{"compound": "hexagonal aluminium nitride", "space_group": "#186", "system": "(0001) face, wurtzite, slab of 19.9 Å, 1×1 relaxed cell, 1.90 Å spacing between the cut planes, Al termination (N on the reverse face), N atom at a depth of 0.58 Å below the outermost atom", "method": "r2SCAN", "remark": "may depend on the slab's thickness", "outward displacement from the ideal bulk position [angstrom]": 0.00, "magnitude of the lateral shift from the unrelaxed bulk position [angstrom]": 0.00, "Bader charge [e]": -2.51, "closest N-Al contact [angstrom]": 1.885, "on-site magnetic moment m [μB]": 0.11}
{"compound": "CuZn", "space_group": "Pm-3m", "system": "(110) surface, 16.5 Å slab, relaxed in the 1×1 cell, cut between atomic planes 2.06 Å apart, with Cu and Zn outermost on both sides, for the Cu atom 2.14 Å below the outermost atom", "method": "r2SCAN", "outward displacement from the ideal bulk position [angstrom]": 0.04, "magnitude of the lateral shift from the unrelaxed bulk position [angstrom]": 0.00, "Bader charge [e]": -0.17, "closest Cu-Zn contact [angstrom]": 2.529}
{"compound": "rhombohedral indium gallium zinc oxide", "space_group": "#160", "system": "(0001) face, cation-ordered R3m structure, 17.2 Å slab, relaxed in the 1×1 cell, cut between atomic planes 1.96 Å apart, with O outermost on one side and Ga and O on the other, on the side cut with Ga and O outermost, for the outermost O atom", "method": "r2SCAN", "remark": "a lower structure may be missing; may depend on the slab's thickness", "outward displacement from the ideal bulk position [angstrom]": 0.39, "magnitude of the lateral shift from the unrelaxed bulk position [angstrom]": 0.00, "Bader charge [e]": -1.30, "closest O-Ga contact [angstrom]": 1.953, "on-site magnetic moment m [μB]": 0.01}
{"compound": "cubic wolfram", "space_group": "#229", "system": "ledge along [-111] on the (211)-oriented surface, vicinal (312), 6.7 Å terraces, step height 1 ML, no reconstruction, W site with CN = 10 for r_cut = 3.28 Å", "method": "PBEsol", "displacement u_⊥ from the bulk lattice site (normal to the vicinal plane, positive outwards) [angstrom]": -0.09, "average relative bond-length change Δd/d_bulk [%]": -1.7, "centroid of the occupied d-projected DOS with respect to E_F [eV]": -2.47}
{"compound": "hexagonal molybdenum monocarbide", "space_group": "#187", "system": "(10-10) face, WC-type structure, 17.7 Å slab, relaxed in the 1×1 cell, cut between atomic planes 1.68 Å apart, with C outermost on one side and Mo on the other, on the side cut with Mo outermost, for the outermost C atom", "method": "r2SCAN", "outward displacement from the ideal bulk position [angstrom]": 0.84, "magnitude of the lateral shift from the unrelaxed bulk position [angstrom]": 1.41, "Bader charge [e]": -1.31, "closest C-Mo contact [angstrom]": 2.063}
{"compound": "nickel disilicide", "system": "loosely packed step along the [11-2] direction on the (111) facet, unreconstructed fluorite, (375) vicinal surface with 9.5 Å terraces ending in a whole Si-Ni-Si sandwich, step one sandwich high, the third lowest-energy edge configuration from PBEsol at chemical potentials set midway, least-coordinated atom Ni with 4 neighbours, 1 Si atom per period short of stoichiometry, averaged over Si with 6 neighbours up to 2.80 Å", "method": "PBEsol", "displacement u_⊥ from the bulk lattice site (normal to the vicinal plane, positive outwards) [angstrom]": -0.13, "average relative bond-length change Δd/d_bulk [%]": -1.9}
{"compound": "Pd2Al3", "space_group": "P-3m1", "system": "(10-10) surface, D513 structure, 18.2 Å slab, relaxed in the 1×1 cell, cut between atomic planes 1.22 Å apart, with Al outermost on one side and Pd and Al on the other, on the side cut with Al outermost, for the Al atom 1.26 Å below the outermost atom", "method": "r2SCAN", "outward displacement from the ideal bulk position [angstrom]": -0.11, "magnitude of the lateral shift from the unrelaxed bulk position [angstrom]": 0.07, "Bader charge [e]": 1.50, "closest Al-Pd contact [angstrom]": 2.531}
{"compound": "tetragonal Au1 Cu1", "space_group": "#123", "system": "(111) face, L1₀ ordered, 15.6 Å slab, 1×1 in-plane cell, relaxed, split between planes 2.23 Å apart, Cu and Au co-terminating both sides, Cu at 2.22 Å below the surface-most atom", "method": "r2SCAN", "outward displacement from the ideal bulk position [angstrom]": 0.07, "magnitude of the lateral shift from the unrelaxed bulk position [angstrom]": 0.15, "Bader charge [e]": 0.37, "closest Cu-Au contact [angstrom]": 2.678}
{"compound": "cubic ceric oxide", "space_group": "#225", "system": "(311) face, fluorite-structured 16.4 Å slab, 1×1 lateral cell, relaxed, interplanar gap at the cut 0.82 Å, O outermost top and bottom, Ce atom at a depth of 0.97 Å below the outermost atom", "method": "r2SCAN", "remark": "the clean faces are a reconstruction, which may need heat to form", "outward displacement from the ideal bulk position [angstrom]": 0.09, "magnitude of the lateral shift from the unrelaxed bulk position [angstrom]": 0.24, "Bader charge [e]": 2.34, "closest Ce-O contact [angstrom]": 2.121}
{"compound": "IrAl3", "space_group": "P63/mmc", "system": "(10-10) surface, Na3As-type structure, 18.5 Å slab, relaxed in the 1×1 cell, a cut that shares one atomic plane's atoms between the two sides, with Al outermost on both sides, for the Ir atom 1.20 Å below the outermost atom", "method": "r2SCAN", "outward displacement from the ideal bulk position [angstrom]": -0.03, "magnitude of the lateral shift from the unrelaxed bulk position [angstrom]": 0.00, "Bader charge [e]": -4.98, "closest Ir-Al contact [angstrom]": 2.42}